{"compound": "Zn3BeSe4", "space_group": "P-43m", "method": "r2SCAN+rVV10", "B_0 [GPa]": 71}
{"compound": "MgSiAsP", "space_group": "Cc", "method": "r²SCAN", "B_0 [GPa]": 72}
{"compound": "Mn3Ga2Al", "space_group": "Cmmm", "method": "r²SCAN", "B_0 [GPa]": 100}
{"compound": "L21 Pd2MnGe", "method": "r²SCAN", "B_0 [GPa]": 148}
{"compound": "HfVO4", "space_group": "C2/m, monoclinic", "method": "r2SCAN+U", "B_0 [GPa]": 152}
{"compound": "YAu", "space_group": "Cmcm, orthorhombic", "method": "r²SCAN", "B_0 [GPa]": 90}
{"compound": "Al2(CN2)3", "space_group": "R-3c, rhombohedral", "method": "r²SCAN", "B_0 [GPa]": 113}
{"compound": "SnGeTe2", "space_group": "R-3m, rhombohedral", "method": "r2SCAN+rVV10", "B_0 [GPa]": 50}
{"compound": "Mg2Cd2Te3Se", "space_group": "Cm, monoclinic", "method": "r2SCAN+rVV10", "B_0 [GPa]": 43}
{"compound": "Magnéli phase V4O7", "method": "r2SCAN+U", "B_0 [GPa]": 217}
{"compound": "BaSrSiO4", "space_group": "P21/m, monoclinic", "method": "r2SCAN+rVV10", "B_0 [GPa]": 55}
{"compound": "Th2AlC2", "space_group": "I4/mmm", "method": "r²SCAN", "B_0 [GPa]": 124}
{"compound": "Rb2Al2O(OH)6", "space_group": "Aea2", "method": "r²SCAN", "B_0 [GPa]": 31}
{"compound": "Hf3Mn2Ga6", "space_group": "Pmmn", "method": "r²SCAN", "B_0 [GPa]": 111}
{"compound": "Cs2Cu(SO4)2·6H2O Tutton's salt", "method": "r2SCAN+U+rVV10", "B_0 [GPa]": 30}
{"compound": "Ca5Ga6O14", "space_group": "Cmc21, orthorhombic", "method": "r²SCAN", "B_0 [GPa]": 106}
{"compound": "Fe5B2", "space_group": "C2/c, monoclinic", "method": "r²SCAN", "B_0 [GPa]": 199}
{"compound": "CoPt3O6", "space_group": "Cmmm", "method": "r2SCAN+U", "B_0 [GPa]": 221}
{"compound": "Ti3O2", "space_group": "R-3c, rhombohedral", "method": "r²SCAN", "B_0 [GPa]": 216}
{"compound": "CrTi2O5", "space_group": "P-1", "method": "r2SCAN+U", "B_0 [GPa]": 204}
{"compound": "K2NaAlAs2", "space_group": "Ibam, orthorhombic", "method": "r2SCAN+rVV10", "B_0 [GPa]": 27}
{"compound": "MnNi9Ga2", "space_group": "P4/mmm, tetragonal", "method": "r²SCAN", "B_0 [GPa]": 195}
{"compound": "CdBeSi2N4", "space_group": "I-4", "method": "r²SCAN", "B_0 [GPa]": 203}
{"compound": "rhombohedral Al4C3", "space_group": "R-3m", "method": "r²SCAN", "B_0 [GPa]": 171, "observed": "bulk modulus = 233 GPa"}